Computed values

## Al$_2$NP (space group #166), (10$\bar{1}$0)-oriented surface, t$_{film}$ = 3.6 Å
DFT (PBEsol) results
mean NN distance: 2.049 Å
distance between the top and bottom atomic planes of the slab: 3.473 Å
minimum distance between any two atoms: 1.751 Å

## rutile CrO$_2$, (1 0 0)-oriented surface, t$_{film}$ = 11.0 Å
DFT (PBEsol) results
mean NN distance: 1.836 Å
distance between the top and bottom atomic planes of the slab: 10.60 Å
minimum distance between any two atoms: 1.756 Å

## ordered Zr$_{0.5}$Ti$_{0.5}$O$_2$ (space group #13), (0 0 1)-oriented surface, t$_{film}$ = 10.3 Å
DFT (PBE) results
mean NN distance: 1.940 Å
distance between the top and bottom atomic planes of the slab: 8.775 Å
minimum distance between any two atoms: 1.795 Å

## Ga2Al2SiO8 (space group C2/m), (001) surface, 7.5 Å film
DFT (PBEsol) results
mean NN distance: 1.795 Å
distance between the top and bottom atomic planes of the slab: 6.761 Å
minimum distance between any two atoms: 1.748 Å

## YSc$_2$In$_2$N$_5$ (space group #44), (0 1 0)-oriented surface, t$_{film}$ = 6.9 Å
r2SCAN meta-GGA results
mean NN distance: 2.271 Å
distance between the top and bottom atomic planes of the slab: 4.718 Å
minimum distance between any two atoms: 2.150 Å

## RhSb3 (space group Im-3), (110) surface, 16.3 Å film
r2SCAN meta-GGA results
mean NN distance: 2.596 Å
distance between the top and bottom atomic planes of the slab: 15.37 Å
minimum distance between any two atoms: 2.484 Å

## Mo2CoS4 (space group C2/m), (100) surface, 16.9 Å film
DFT (PBE) results
mean NN distance: 2.299 Å
distance between the top and bottom atomic planes of the slab: 15.90 Å
minimum distance between any two atoms: 2.202 Å

## ordered Sn$_{0.5}$Si$_{0.5}$O$_2$ (space group #141), (1 1 0)-oriented surface, t$_{film}$ = 7.0 Å
DFT (PBE) results
mean NN distance: 1.741 Å
distance between the top and bottom atomic planes of the slab: 6.630 Å
minimum distance between any two atoms: 1.643 Å

## CuSbPCl (space group #156), isolated sheet, 3L
PBE+D3(BJ) results
mean NN distance: 2.518 Å
thickness t measured between outermost atomic centres: 18.07 Å
average spacing between adjacent layers: 6.992 Å

## tetradymite-type Sb$_2$SeTe$_2$, isolated sheet, 1L
PBE+D3(BJ) results
mean NN distance: 2.980 Å
thickness t measured between outermost atomic centres: 7.078 Å
cell parameter a: 4.163 Å

## TiMo (space group Cmmm), (010) surface, 9.2 Å film
DFT (PBEsol) results
mean NN distance: 2.642 Å
distance between the top and bottom atomic planes of the slab: 6.904 Å
minimum distance between any two atoms: 2.640 Å

## PtAu$_5$ (space group #12), (1 0 0)-oriented surface, t$_{film}$ = 21.2 Å
DFT (PBE) results
mean NN distance: 2.883 Å
distance between the top and bottom atomic planes of the slab: 18.90 Å
minimum distance between any two atoms: 2.869 Å

## rock-salt AgCl (space group Fm-3m), (110) surface, 9.6 Å film
DFT (PBEsol) results
mean NN distance: 2.657 Å
distance between the top and bottom atomic planes of the slab: 7.743 Å
minimum distance between any two atoms: 2.611 Å

## Ag$_2$NiSn (space group #31), (1 0 0)-oriented surface, t$_{film}$ = 6.8 Å
DFT (PBEsol) results
mean NN distance: 2.714 Å
distance between the top and bottom atomic planes of the slab: 4.807 Å
minimum distance between any two atoms: 2.595 Å

## ordered CdSe$_{0.5}$Te$_{0.5}$ (space group #156), (11$\bar{2}$0)-oriented surface, t$_{film}$ = 6.7 Å
DFT (PBEsol) results
mean NN distance: 2.631 Å
distance between the top and bottom atomic planes of the slab: 4.985 Å
minimum distance between any two atoms: 2.562 Å

## Cs2SeBr6 (space group Fm-3m), (111) surface, 12.3 Å film
r2SCAN meta-GGA results
mean NN distance: 2.858 Å
distance between the top and bottom atomic planes of the slab: 9.294 Å
minimum distance between any two atoms: 2.583 Å